Computed values

In1 N4 Sc3 (space group I4/mmm, no. 139), +1% uniaxial strain along [001] / GGA-PBEsol / E_strain: 0.979 meV/atom / uniaxial stress (tension positive): 2.836 GPa
cubic zinc(II) sulfide, +1% uniaxial strain along [001] / Stillinger-Weber (force field) / E_strain: 0.323 meV/atom / uniaxial stress (tension positive): 0.524 GPa
F4 H1 Li5 (space group R3̄m, no. 166), +3% biaxial strain in the (0001) plane / r²SCAN / E_strain: 7.087 meV/atom / average in-plane normal stress (+ tensile, − compressive): 4.481 GPa
Al3 As3 In2 P2 (space group R3m, no. 160), +1% biaxial strain in the (0001) plane, other dimensions held / SevenNet-l3i5 (machine-learned potential) / E_strain: 2.269 meV/atom / average in-plane normal stress (+ tensile, − compressive): 1.439 GPa
CdAs₂ (cadmium diarsenide) (space group I4₁22, no. 98), -2.25% uniaxial strain along [110], other dimensions held / GGA-PBEsol / E_strain: 3.091 meV/atom / uniaxial stress (tension positive): -1.830 GPa
K3RbGe2As4 (space group Cm), +1% uniaxial strain along [100] / GGA-PBEsol / E_strain: 0.287 meV/atom / uniaxial stress (tension positive): 0.295 GPa
stannite Cu₂CdSiTe₄ (space group I4̄2m, no. 121), +0.5% biaxial strain in the (001) plane / r²SCAN / E_strain: 0.286 meV/atom / average in-plane normal stress (+ tensile, − compressive): 0.323 GPa
Al1 In1 P2 (space group P4̄m2, no. 115), +3% biaxial strain in the (001) plane, other dimensions held / GGA-PBEsol / E_strain: 20.38 meV/atom / average in-plane normal stress (+ tensile, − compressive): 4.521 GPa
Hg2SnSiAs4 (space group I-4), +2% biaxial strain in the (001) plane, other dimensions held / GGA-PBEsol / E_strain: 8.184 meV/atom / average in-plane normal stress (+ tensile, − compressive): 2.412 GPa
zinc-blende boron monophosphide (space group F4̄3m, no. 216), -0.8% uniaxial strain along [001] / GGA-PBEsol / E_strain: 0.731 meV/atom / uniaxial stress (tension positive): -2.524 GPa
Al2 Ga1 N4 Sc1 (space group Pmm2, no. 25), +2% biaxial strain in the (001) plane / mBEEF / E_strain: 5.887 meV/atom / average in-plane normal stress (+ tensile, − compressive): 4.500 GPa
Ag1 H6 Rb2 Rh1 (space group P3̄m1, no. 164), -3% biaxial strain in the (0001) plane / GGA-PBEsol / E_strain: 4.386 meV/atom / average in-plane normal stress (+ tensile, − compressive): -1.573 GPa
IrPtSn4 (space group P4/mmm), +0.8% biaxial strain in the (001) plane / GGA-PBEsol / E_strain: 1.487 meV/atom / average in-plane normal stress (+ tensile, − compressive): 1.420 GPa
Al1 As4 B1 In2 (space group Amm2, no. 38), +2.25% biaxial strain in the (001) plane / N12 / E_strain: 6.943 meV/atom / average in-plane normal stress (+ tensile, − compressive): 2.209 GPa
Ca1 H6 Lu1 Na1 (space group P6̄, no. 174), -1% biaxial strain in the (0001) plane / r²SCAN / E_strain: 0.806 meV/atom / average in-plane normal stress (+ tensile, − compressive): -1.220 GPa
O6 Sb1 Te1 Tl1 (space group P312, no. 149), +1% biaxial strain in the (0001) plane / GGA-PBEsol / E_strain: 2.325 meV/atom / average in-plane normal stress (+ tensile, − compressive): 2.226 GPa
Bi3 O4 Se2 Y1 (space group Amm2, no. 38), +1% biaxial strain in the (001) plane / r2SCAN+rVV10 / E_strain: 2.388 meV/atom / average in-plane normal stress (+ tensile, − compressive): 2.120 GPa
Rb4AlGa3Si2Ge2 (space group Imm2), +2.4% uniaxial strain along [001] / GGA-PBEsol / E_strain: 4.719 meV/atom / uniaxial stress (tension positive): 2.088 GPa
Ga2SSe2 (space group Imm2), +2% biaxial strain in the (001) plane, other dimensions held / GGA-PBEsol / E_strain: 4.455 meV/atom / average in-plane normal stress (+ tensile, − compressive): 1.665 GPa
Ga1 In1 N2 (space group R3m, no. 160), +2% biaxial strain in the (0001) plane / GFN1-xTB (tight binding) / E_strain: 5.865 meV/atom / average in-plane normal stress (+ tensile, − compressive): 3.025 GPa
hexagonal diamond Si (space group P63/mmc), +4.5% shear strain between [1-100] and [0001] / r²SCAN / E_strain: 6.790 meV/atom / σ_shear: 2.395 GPa
AgAlSe2 (space group P3m1), -1.5% uniaxial strain along [1-100] / revTPSS / E_strain: 1.233 meV/atom / uniaxial stress (tension positive): -1.258 GPa
S2 Se4 Zr3 (space group R3, no. 146), +2% uniaxial strain along [0001], other dimensions held / GFN1-xTB (tight binding) (remark: doubtful: it relaxed to a cell whose proportions differ from the given one's by over 8%) / E_strain: 1.467 meV/atom / uniaxial stress (tension positive): 0.965 GPa
Ca1 Cl4 Cs1 Rb1 (space group I4mm, no. 107), -1.2% biaxial strain in the (001) plane / r²SCAN / E_strain: 1.535 meV/atom / average in-plane normal stress (+ tensile, − compressive): -0.609 GPa